Relaxed structures from a DFT study of CH3N(CH3)CH2CH2N adsorbed on Al-terminated Ni2Al3(10-11)

They can include metastable forms and reference structures, such as a clean host or a free molecule. Learned potentials proposed many of the starting structures, and made any amorphous part.

A slab (Al60C4H10N2Ni30), relaxed in rev-vdW-DF2 with the first 50 atoms held:
106
Lattice="11.7163 0 0 -5.5533 10.3166 0 0 0 25" pbc="T T F"
Al 5.361 1.13 6
Al 1.908 3.193 6
Al -1.546 5.256 6
Al 6.716 7.32 6
Al 3.262 9.383 6
Al 2.685 0.572 6.107
Al 8.154 1.882 6.054
Al -0.769 2.635 6.107
Al 4.7 3.946 6.054
Al 7.493 4.698 6.107
Al 1.246 6.009 6.054
Al 4.039 6.762 6.107
Al -2.208 8.072 6.054
Al 0.585 8.825 6.107
Al 6.055 10.136 6.054
Ni 9.837 0.777 7.418
Ni 6.383 2.841 7.418
Ni 2.929 4.904 7.418
Ni -0.524 6.967 7.418
Ni -3.978 9.031 7.418
Ni 7.162 0.221 7.528
Ni 3.708 2.284 7.528
Ni 0.254 4.348 7.528
Ni -3.2 6.411 7.528
Ni 5.063 8.474 7.528
Al 2.598 0.427 8.839
Al -0.856 2.49 8.839
Al 7.407 4.553 8.839
Al 3.953 6.617 8.839
Al 0.499 8.68 8.839
Al 5.391 1.179 8.892
Al 8.184 1.932 8.946
Al 1.937 3.243 8.892
Al 4.73 3.995 8.946
Al -1.517 5.306 8.892
Al 1.276 6.059 8.946
Al 6.746 7.369 8.892
Al -2.178 8.122 8.946
Al 3.292 9.433 8.892
Al 6.085 10.185 8.946
Ni 7.074 0.074 10.257
Ni 3.62 2.138 10.257
Ni 0.166 4.201 10.257
Ni -3.287 6.264 10.257
Ni 4.975 8.328 10.257
Ni 0.945 1.582 10.366
Ni 9.207 3.645 10.366
Ni 5.753 5.708 10.366
Ni 2.299 7.771 10.366
Ni -1.155 9.835 10.366
Al 8.104 1.791 11.633
Al 4.644 3.857 11.633
Al 1.193 5.931 11.646
Al 2.591 0.42 11.687
Al -0.837 2.517 11.716
Al 7.42 4.577 11.695
Al 3.966 6.646 11.717
Al -2.263 7.971 11.702
Al 0.505 8.685 11.708
Al 6.008 10.051 11.65
Al 5.408 1.207 11.765
Al 1.963 3.279 11.773
Al -1.487 5.358 11.755
Al 6.78 7.422 11.753
Al 3.312 9.473 11.771
Ni 0.814 1.423 13.192
Ni 6.414 2.885 13.245
Ni 9.088 3.462 13.17
Ni 5.645 5.512 13.173
Ni 2.216 7.582 13.201
Ni -1.256 9.666 13.209
Ni 9.915 0.85 13.268
Ni 2.962 5.002 13.267
Ni -0.516 7.083 13.317
Ni -3.873 9.098 13.323
Al 2.737 0.736 14.382
Al 8.008 1.581 14.408
Al 4.502 3.653 14.408
Al 7.462 4.646 14.402
Al -1.652 5.295 14.42
Al 1.051 5.774 14.424
Al 6.796 7.249 14.41
Al 0.686 8.924 14.432
Al 5.949 9.857 14.44
Al 5.368 1.107 14.482
Al -0.786 2.726 14.51
Al 1.829 3.225 14.486
Al 4.125 6.79 14.51
Al 3.32 9.334 14.482
Al -2.263 7.97 14.713
N 8.331 6.151 15.337
C 8.228 6.086 16.821
N -2.135 8.169 16.887
H -0.814 6.498 17.045
H -3.072 10.069 17.011
H -1.282 10.107 17
H 7.241 5.696 17.136
H -4.214 8.088 17.143
H -0.028 8.093 17.076
H -2.733 5.392 17.236
C -3.339 7.474 17.42
C -0.907 7.526 17.418
C -2.162 9.568 17.376
H -3.282 7.43 18.523
H -0.934 7.522 18.522
H -2.161 9.582 18.48

A slab (Al60C4H10N2Ni30), relaxed in rev-vdW-DF2 with the first 50 atoms held:
106
Lattice="11.7163 0 0 -5.5533 10.3166 0 0 0 25" pbc="T T F"
Al 5.361 1.13 6
Al 1.908 3.193 6
Al -1.546 5.256 6
Al 6.716 7.32 6
Al 3.262 9.383 6
Al 2.685 0.572 6.107
Al 8.154 1.882 6.054
Al -0.769 2.635 6.107
Al 4.7 3.946 6.054
Al 7.493 4.698 6.107
Al 1.246 6.009 6.054
Al 4.039 6.762 6.107
Al -2.208 8.072 6.054
Al 0.585 8.825 6.107
Al 6.055 10.136 6.054
Ni 9.837 0.777 7.418
Ni 6.383 2.841 7.418
Ni 2.929 4.904 7.418
Ni -0.524 6.967 7.418
Ni -3.978 9.031 7.418
Ni 7.162 0.221 7.528
Ni 3.708 2.284 7.528
Ni 0.254 4.348 7.528
Ni -3.2 6.411 7.528
Ni 5.063 8.474 7.528
Al 2.598 0.427 8.839
Al -0.856 2.49 8.839
Al 7.407 4.553 8.839
Al 3.953 6.617 8.839
Al 0.499 8.68 8.839
Al 5.391 1.179 8.892
Al 8.184 1.932 8.946
Al 1.937 3.243 8.892
Al 4.73 3.995 8.946
Al -1.517 5.306 8.892
Al 1.276 6.059 8.946
Al 6.746 7.369 8.892
Al -2.178 8.122 8.946
Al 3.292 9.433 8.892
Al 6.085 10.185 8.946
Ni 7.074 0.074 10.257
Ni 3.62 2.138 10.257
Ni 0.166 4.201 10.257
Ni -3.287 6.264 10.257
Ni 4.975 8.328 10.257
Ni 0.945 1.582 10.366
Ni 9.207 3.645 10.366
Ni 5.753 5.708 10.366
Ni 2.299 7.771 10.366
Ni -1.155 9.835 10.366
Al 8.125 1.817 11.62
Al 4.65 3.85 11.645
Al 1.219 5.929 11.624
Al 5.985 10.08 11.626
Al 2.608 0.472 11.733
Al 5.425 1.214 11.743
Al -1.459 5.359 11.724
Al 3.963 6.645 11.7
Al 6.758 7.429 11.731
Al -2.27 7.977 11.67
Al 0.508 8.685 11.707
Al -0.83 2.549 11.79
Al 1.953 3.28 11.782
Al 7.466 4.609 11.778
Al 3.304 9.472 11.792
Ni 5.662 5.536 13.118
Ni -1.26 9.688 13.133
Ni 0.795 1.384 13.237
Ni 6.384 2.907 13.223
Ni 2.992 4.994 13.215
Ni 2.177 7.561 13.243
Ni -3.922 9.091 13.221
Ni 9.885 0.855 13.301
Ni 9.086 3.421 13.302
Ni -0.499 7.062 13.296
Al 7.862 1.472 14.312
Al -1.935 5.448 14.331
Al 1.006 5.632 14.323
Al 5.873 9.728 14.35
Al 5.197 1.188 14.442
Al 4.151 6.813 14.445
Al 6.912 7.162 14.395
Al 0.628 8.972 14.449
Al 2.629 0.525 14.547
Al 2.027 3.093 14.46
Al 4.583 3.829 14.494
Al 3.263 9.312 14.513
Al 7.354 4.557 14.64
Al -2.258 8.045 14.564
Al -0.761 2.709 14.678
N 0.582 4.05 15.365
N -1.074 2.401 16.832
C 0.556 4.261 16.831
H 9.02 1.039 16.861
H 8.558 2.777 16.875
H 11.281 0.392 16.995
H 0.891 1.584 17.011
H -1.579 4.413 17.098
H 0.632 5.333 17.101
C 9.275 2.033 17.257
H 1.415 3.765 17.321
C -0.132 1.385 17.359
C -0.756 3.741 17.396
H 9.211 2.006 18.359
H -0.153 1.382 18.464
H -0.734 3.687 18.501

A slab (Al60C4H10N2Ni30), relaxed in rev-vdW-DF2 with the first 50 atoms held:
106
Lattice="11.7163 0 0 -5.5533 10.3166 0 0 0 25" pbc="T T F"
Al 5.361 1.13 6
Al 1.908 3.193 6
Al -1.546 5.256 6
Al 6.716 7.32 6
Al 3.262 9.383 6
Al 2.685 0.572 6.107
Al 8.154 1.882 6.054
Al -0.769 2.635 6.107
Al 4.7 3.946 6.054
Al 7.493 4.698 6.107
Al 1.246 6.009 6.054
Al 4.039 6.762 6.107
Al -2.208 8.072 6.054
Al 0.585 8.825 6.107
Al 6.055 10.136 6.054
Ni 9.837 0.777 7.418
Ni 6.383 2.841 7.418
Ni 2.929 4.904 7.418
Ni -0.524 6.967 7.418
Ni -3.978 9.031 7.418
Ni 7.162 0.221 7.528
Ni 3.708 2.284 7.528
Ni 0.254 4.348 7.528
Ni -3.2 6.411 7.528
Ni 5.063 8.474 7.528
Al 2.598 0.427 8.839
Al -0.856 2.49 8.839
Al 7.407 4.553 8.839
Al 3.953 6.617 8.839
Al 0.499 8.68 8.839
Al 5.391 1.179 8.892
Al 8.184 1.932 8.946
Al 1.937 3.243 8.892
Al 4.73 3.995 8.946
Al -1.517 5.306 8.892
Al 1.276 6.059 8.946
Al 6.746 7.369 8.892
Al -2.178 8.122 8.946
Al 3.292 9.433 8.892
Al 6.085 10.185 8.946
Ni 7.074 0.074 10.257
Ni 3.62 2.138 10.257
Ni 0.166 4.201 10.257
Ni -3.287 6.264 10.257
Ni 4.975 8.328 10.257
Ni 0.945 1.582 10.366
Ni 9.207 3.645 10.366
Ni 5.753 5.708 10.366
Ni 2.299 7.771 10.366
Ni -1.155 9.835 10.366
Al 8.101 1.782 11.645
Al 4.643 3.872 11.633
Al 1.213 5.906 11.639
Al -2.276 7.982 11.642
Al 2.592 0.433 11.693
Al -0.83 2.513 11.723
Al 7.415 4.598 11.713
Al -1.483 5.346 11.737
Al 3.957 6.618 11.724
Al 0.529 8.712 11.719
Al 6.011 10.07 11.652
Al 5.394 1.23 11.764
Al 1.965 3.256 11.844
Al 6.755 7.418 11.78
Al 3.326 9.467 11.756
Ni 9.096 3.493 13.096
Ni -1.251 9.645 13.129
Ni 6.461 2.913 13.203
Ni 5.636 5.514 13.231
Ni -0.503 7.041 13.203
Ni 2.187 7.605 13.171
Ni 9.864 0.853 13.256
Ni 0.845 1.413 13.317
Ni -3.934 9.119 13.301
Ni 2.966 4.954 13.363
Al 4.53 3.551 14.341
Al 2.825 0.696 14.367
Al 5.552 0.987 14.434
Al -1.571 5.236 14.425
Al 1.078 5.839 14.401
Al 5.805 9.771 14.4
Al 8.075 1.784 14.505
Al -0.853 2.673 14.484
Al 7.512 4.676 14.513
Al 4.091 6.899 14.46
Al 6.767 7.247 14.494
Al -2.317 7.863 14.456
Al 3.107 9.44 14.453
Al 0.525 8.75 14.557
Al 1.707 3.282 14.678
N 4.055 1.897 15.351
C 4.114 1.987 16.822
H 1.584 1.034 16.947
N 1.875 3.148 16.921
H 3.732 4.104 17.017
H 0.115 2.009 17.167
H 5.157 2.156 17.157
H 0.174 4.379 17.204
H 1.739 5.246 17.19
H 3.801 1.034 17.288
C 1.182 1.94 17.422
C 3.295 3.149 17.363
C 1.223 4.334 17.526
H 1.296 1.861 18.519
H 3.328 3.149 18.471
H 1.279 4.274 18.628

A slab (Al60C4H10N2Ni30), relaxed in rev-vdW-DF2 with the first 50 atoms held:
106
Lattice="11.7163 0 0 -5.5533 10.3166 0 0 0 25" pbc="T T F"
Al 5.361 1.13 6
Al 1.908 3.193 6
Al -1.546 5.256 6
Al 6.716 7.32 6
Al 3.262 9.383 6
Al 2.685 0.572 6.107
Al 8.154 1.882 6.054
Al -0.769 2.635 6.107
Al 4.7 3.946 6.054
Al 7.493 4.698 6.107
Al 1.246 6.009 6.054
Al 4.039 6.762 6.107
Al -2.208 8.072 6.054
Al 0.585 8.825 6.107
Al 6.055 10.136 6.054
Ni 9.837 0.777 7.418
Ni 6.383 2.841 7.418
Ni 2.929 4.904 7.418
Ni -0.524 6.967 7.418
Ni -3.978 9.031 7.418
Ni 7.162 0.221 7.528
Ni 3.708 2.284 7.528
Ni 0.254 4.348 7.528
Ni -3.2 6.411 7.528
Ni 5.063 8.474 7.528
Al 2.598 0.427 8.839
Al -0.856 2.49 8.839
Al 7.407 4.553 8.839
Al 3.953 6.617 8.839
Al 0.499 8.68 8.839
Al 5.391 1.179 8.892
Al 8.184 1.932 8.946
Al 1.937 3.243 8.892
Al 4.73 3.995 8.946
Al -1.517 5.306 8.892
Al 1.276 6.059 8.946
Al 6.746 7.369 8.892
Al -2.178 8.122 8.946
Al 3.292 9.433 8.892
Al 6.085 10.185 8.946
Ni 7.074 0.074 10.257
Ni 3.62 2.138 10.257
Ni 0.166 4.201 10.257
Ni -3.287 6.264 10.257
Ni 4.975 8.328 10.257
Ni 0.945 1.582 10.366
Ni 9.207 3.645 10.366
Ni 5.753 5.708 10.366
Ni 2.299 7.771 10.366
Ni -1.155 9.835 10.366
Al 8.09 1.828 11.616
Al 4.67 3.877 11.638
Al 1.199 5.913 11.646
Al -2.238 7.993 11.622
Al 2.606 0.434 11.704
Al -0.842 2.54 11.738
Al 1.973 3.278 11.744
Al 6.798 7.421 11.727
Al 0.51 8.711 11.701
Al 3.306 9.488 11.736
Al 5.992 10.041 11.665
Al 5.404 1.223 11.782
Al 7.433 4.613 11.791
Al -1.5 5.346 11.778
Al 4.011 6.664 11.772
Ni 0.835 1.433 13.136
Ni 2.206 7.6 13.12
Ni 9.897 0.835 13.214
Ni 9.059 3.442 13.24
Ni 2.937 4.966 13.235
Ni -0.458 7.06 13.212
Ni -1.279 9.63 13.234
Ni 6.431 2.92 13.299
Ni 5.644 5.484 13.318
Ni -3.955 9.125 13.287
Al 7.963 1.454 14.319
Al 6.369 7.494 14.345
Al -2.434 7.716 14.322
Al 2.715 0.707 14.448
Al 1.748 3.245 14.443
Al 4.432 3.565 14.366
Al 0.692 8.886 14.449
Al 3.445 9.233 14.406
Al 5.343 1.07 14.492
Al -1.425 5.159 14.454
Al 1.129 5.89 14.492
Al -0.829 2.583 14.563
Al 3.915 6.642 14.612
Al 5.997 10.092 14.553
Al 7.53 4.749 14.69
N -2.872 6.136 15.35
C -2.876 6.313 16.812
H 6.463 2.411 16.887
H 8.256 2.402 16.899
N 7.369 4.327 16.875
H 5.259 4.475 16.98
H 6.106 6.03 17.124
H -3.639 7.056 17.119
H -1.902 6.693 17.18
C 7.357 2.907 17.286
H -2.286 4.3 17.262
C 6.144 4.97 17.407
C 8.577 4.969 17.466
H 7.355 2.831 18.389
H 6.114 4.877 18.508
H 8.454 5.055 18.562
